Simulation summary

Compound	Space group	Method	Static dielectric constant κ	lab value
Mn2Ca3O7	Cmc21, no. 36	r2SCAN, with HSE06's ε∞	25.4	-
hexagonal lanthanum oxide	P-3m1, no. 164	DFT-r2SCAN	26.1	static permittivity = 30 (hexagonal)
SnMg2GeN4	Pmn21, no. 31	DFT-HSE06	8.8	-
AuBiO2	P21/m, no. 11	DFT-r2SCAN	26.8	-